Calculated properties

DFT-LDA predicts that Ge3Sn3S4Se2 in P3m1, #156 has a formation energy from the elements of -0.40 eV atom⁻¹.
DFT-LDA predicts that Sb6S3Se2Te4 in Cm, #8 (remark: doubtful: it includes the strain energy of another functional's geometry) has a formation energy from the elements of -0.16 eV atom⁻¹.
HSE06 hybrid DFT gives CuTaTi in P4/nmm, #129 (remark: doubtful: it includes the strain energy of another functional's geometry) a formation energy from the elements of -0.04 eV atom⁻¹.
HSE06 hybrid DFT predicts that Sr2LuWO6 in C2/m has a formation energy from the elements of -2.87 eV atom⁻¹.
PET-MAD-S 1.6 (machine-learned potential) predicts that CdGaZn2Li in I-4m2, #119 has a formation energy from the elements of -0.01 eV atom⁻¹.
DFT (PBEsol) predicts that InLaTe2 in R3m, #160 has a formation energy from the elements of -0.97 eV atom⁻¹.
WC predicts that MgIn3 in I4/mmm has a formation energy from the elements of -0.07 eV atom⁻¹.
PET-MAD-S 1.6 (machine-learned potential) predicts that Zn3CdS2Te2 in Pm, #6 has a formation energy from the elements of -0.73 eV atom⁻¹.